Computed values

[DFT-r2SCAN] β-Ga2O3 (C2/m, No. 12), As_O center, on the 4i site with 3 Ga neighbours at a mean 1.87 Å (remark: this charge state isn't settled): shortest As–O separation, defect charge +7 = 1.73 Å, As dopant offset from the lattice site at q = +7 = 2.45 Å
[DFT-r2SCAN] monoclinic HfO2 (P21/c), As on O's site, on the 4e site with 3 Hf + 1 O neighbours at a mean 2.19 Å: shortest As–O separation, defect charge +7 = 1.77 Å, As dopant offset from the lattice site at q = +7 = 2.58 Å